| Crystal | Space group | Case | Functional | Remark | Result |
|---|---|---|---|---|---|
| K2CuGaF6 | C2/m | - | PBEsol | - | volume 18.1 Å³/atom |
| PtRh2Cu | Cmmm | - | PET-MAD-S 1.6 (machine-learned potential) | without LO-TO splitting | top zone-centre optical mode 248 cm^-1 |
| Mg3S2Se | Immm | - | PET-OMAD-S (machine-learned potential) | - | volume 18.3 Å³/atom |
| CSi2 | Imm2 | - | LDA | - | volume 12.5 Å³/atom |
| Mo2Si3C5 | R3m | ε_[0001] = -1%, uniaxial | r²SCAN | without LO-TO splitting | top zone-centre optical mode 814 cm^-1 |
| Ag2CuNbTe4 | P-42m | - | PBEsol | - | ΘD (elastic) 165.2 K |
| Pb2SnSe3 | P-3m1 | - | PBEsol | - | formation energy per atom -0.51 eV per atom |
| Hg2Sn2BiAs3 | C2 | - | TASK | - | mean density of states in a window of roughly ±0.4 eV centred on EF 0.062 states/eV per atom |
| InAl5N6 | P3m1 | - | PBEsol | - | formation energy per atom -1.16 eV per atom |
| TiRhAs | F-43m | - | LDA | - | average electron effective mass 0.57 m_0 |
| Co3Rh | Pm-3m | - | PBEsol | - | magnetic moment 1.38 μB/atom |
| Zr2Cu3Si | R-3m | - | PBEsol | - | intraband plasma frequency ωp (E ∥ c) 4.142 eV; bulk resistivity × MFP, directional mean 12.71 10⁻¹⁶ Ω m²; basal-plane resistivity scaling figure of merit (ρ0λ) 15.60 10⁻¹⁶ Ω m²; ρλ along the c-axis 9.283 10⁻¹⁶ Ω m²; ν_VRH 0.287; vL (polycrystal) 5.762 km/s |
| Ca2LaTaSe6 | R-3 | - | optB86b-vdW | - | hole conductivity effective mass (directional harmonic mean) 0.314 m_0 |
| Zn7S2Se3Te2 | R3m | - | r²SCAN | - | average electron effective mass 0.15 m_0 |
| RhCu2Al3 | P4/mmm | - | PET-OMat-S (machine-learned potential) | - | lowest optical phonon frequency at Γ (imaginary shown as negative) 110.9 cm^-1 |
| Mn2InSn | P4/mmm | - | HSE06 | not the ground state; doubtful | lowest optical phonon frequency at Γ (imaginary shown as negative) 53.36 cm^-1 |
| CrAu5 | P4/mmm | - | PBEsol | not the ground state | calculated energy gap 0.00 eV |
| RaGa2Br6 | R3 | - | r2SCAN+D3(BJ) | - | formation energy per atom -1.57 eV per atom |
| CaCuO2 | P4/mmm | - | BLYP | - | formation energy per atom -1.98 eV per atom |
| AgHg2GaSe4 | I-42m | - | LDA | - | formation energy per atom -0.30 eV per atom |
| BaAl2Se2Te2 | Cccm | ε_[100] = +2%, uniaxial | r²SCAN | - | lowest optical phonon frequency at Γ (imaginary shown as negative) 29.91 cm^-1; ε∞ (isotropic average) 5.286; n_avg (long-wavelength limit, mean over directions) 2.299 |
| LaNbSe4 | I41/a | - | PBEsol | - | average electron effective mass 1.50 m_0 |
| Hf2S | P63/mmc | (10-10) biaxial strain, ε = +2.4% | MACE-MPA-0 (machine-learned potential) | - | E_strain 17.66 meV per atom; average in-plane stress (tensile positive) 5.942 GPa |
| SrLuAuSTe2 | Cmcm | - | PET-OMAD-S+D3(BJ) (machine-learned potential) | - | lowest optical phonon frequency at Γ (imaginary shown as negative) 35.36 cm^-1 |